DFT results

At the HSE06 on r²SCAN geometries level, an In atom (bonded to 6 O at 2.07 to 2.43 Å) in amorphous In-Ga-Zn oxide (In:Ga:Zn = 10:1:1) (defect-free, quenched sample 3) (remark: such values missed their lab check, which had only other elements; a learned potential made the glass) shows a quadrupole coupling constant C_Q of ¹¹⁵In of -210 MHz.
According to r2SCAN, an In atom (bonded to 5 O; to 6 O without the defect; 2.22 Å from the defect) at an O vacancy (charge 0; the missing O was bonded to 3 In; nearest metals In at 1.6 Å, In at 2.0 Å, In at 2.2 Å, Ga at 3.0 Å and Zn at 3.2 Å) in amorphous In-Ga-Zn oxide (In:Ga:Zn = 4:2:3) (remark: such values missed their lab check, which had only other elements; a learned potential made the glass) has a quadrupole coupling constant C_Q of ¹¹⁵In of -291 MHz and a quadrupolar asymmetry parameter ηQ of 0.34.
At the HSE06 on r²SCAN geometries level, an In atom (bonded to 5 O; to 6 O without the defect; 2.47 Å from the defect) at an O vacancy (charge +2; the missing O was bonded to 3 In; nearest metals In at 2.3 Å, In at 2.5 Å, In at 2.7 Å, Ga at 3.3 Å and Ga at 3.9 Å) in amorphous In-Ga-Zn oxide (In:Ga:Zn = 1:2:1) (remark: such values missed their lab check, which had only other elements; a learned potential made the glass) shows a quadrupole coupling constant C_Q of ¹¹⁵In of -351 MHz.
At the r²SCAN with semicore states level, an In atom (bonded to 6 O at 2.18 to 2.24 Å) in a-InGaZnO (In:Ga:Zn = 5:1:6) (quenched structure 2, no defects) (remark: such values missed their lab check, which had only other elements; a learned potential made the glass) shows a quadrupole coupling constant C_Q of ¹¹⁵In of 136 MHz.
At the HSE06 on r²SCAN geometries level, an In atom (bonded to 6 O at 2.13 to 2.20 Å) in a-InGaZnO (In:Ga:Zn = 3:1:1) (quenched structure 1, no defects) (remark: such values missed their lab check, which had only other elements; a learned potential made the glass; the sign means little, as η is near 1) shows a quadrupole coupling constant C_Q of ¹¹⁵In of -133 MHz.
According to r2SCAN, an In atom (bonded to 6 O; 3.58 Å from the defect) at interstitial H (charge -1; as H on metal; nearest metals In at 1.8 Å, Zn at 2.3 Å, Zn at 2.6 Å, Zn at 2.7 Å and In at 3.2 Å) in amorphous In-Zn oxide (In:Zn = 1:1) (remark: such values missed their lab check, which had only other elements; a learned potential made the glass; usually not the lowest form at this charge) has a quadrupole coupling constant C_Q of ¹¹⁵In of 119 MHz and a quadrupolar asymmetry parameter ηQ of 0.56.
At the LAK on r²SCAN geometries level, an In atom (with a share of the trapped electrons; neighbours O at 2.16, 2.20, 2.30 and 2.37 Å; nearest metal In at 2.81 Å; 4.07 Å from the defect) at interstitial H (charge -1; as a hydroxyl; nearest metals In at 2.6 Å, In at 2.7 Å, In at 3.0 Å, In at 3.0 Å and In at 3.1 Å) in a-InGaZnO (In:Ga:Zn = 3:1:2) (remark: such values missed their lab check, which had only other elements; a learned potential made the glass; the structure isn't a minimum in HSE06; it may ionize in a larger cell; metals trap two of the electrons, and in HSE06 such forms are almost never as stable as charge +1; includes a lasting rearrangement of the glass) shows a quadrupole coupling constant C_Q of ¹¹⁵In of 264 MHz and a quadrupolar asymmetry parameter ηQ of 0.85.
At the HSE06 on r²SCAN geometries level, an In atom (bonded to 5 O; 3.04 Å from the defect) at interstitial H (charge +1; as a hydroxyl; nearest metals In at 2.5 Å, Ga at 2.6 Å, Ga at 2.7 Å, Zn at 2.7 Å and In at 3.0 Å) in amorphous InGaZnO4 (remark: such values missed their lab check, which had only other elements; a learned potential made the glass) shows a quadrupole coupling constant C_Q of ¹¹⁵In of -244 MHz.
At the r2SCAN level, an In atom (bonded to 5 O; 3.12 Å from the defect) at interstitial H (charge -1; as H on metal; nearest metals In at 2.0 Å, In at 2.0 Å, In at 2.7 Å, In at 3.1 Å and In at 3.2 Å) in amorphous In-Zn oxide (In:Zn = 5:1) (remark: such values missed their lab check, which had only other elements; a learned potential made the glass; usually not the lowest form at this charge; includes a lasting rearrangement of the glass) shows a quadrupole coupling constant C_Q of ¹¹⁵In of 169 MHz and a quadrupolar asymmetry parameter ηQ of 0.65.
At the LAK on r²SCAN geometries level, an In atom (bonded to 6 O; 3.84 Å from the defect) at an O vacancy holding one H (charge -1; as H on metal; the missing O was bonded to 1 Ga and 2 Zn; nearest metals In at 1.6 Å, In at 1.8 Å, Zn at 1.9 Å, Zn at 3.5 Å and In at 3.6 Å) in a-InGaZnO (In:Ga:Zn = 5:1:3) (remark: such values missed their lab check, which had only other elements; a learned potential made the glass; it may ionize in a larger cell; metals trap two of the electrons, and in HSE06 such forms are almost never as stable as charge +1) shows a quadrupole coupling constant C_Q of ¹¹⁵In of -203 MHz.
At the HSE06 on r²SCAN geometries level, an In atom (bonded to 6 O at 2.03 to 2.59 Å) in amorphous InGaO_x (In/Ga = 3/1) (quenched structure 3, no defects) (remark: such values missed their lab check, which had only other elements; a learned potential made the glass) shows a quadrupole coupling constant C_Q of ¹¹⁵In of -364 MHz.
At the HSE06 on r²SCAN geometries level, an In atom (bonded to 5 O at 2.08 to 2.27 Å) in a-InGaZnO (In:Ga:Zn = 1:1:2) (quenched structure 3, no defects) (remark: such values missed their lab check, which had only other elements; a learned potential made the glass) shows a quadrupole coupling constant C_Q of ¹¹⁵In of -112 MHz.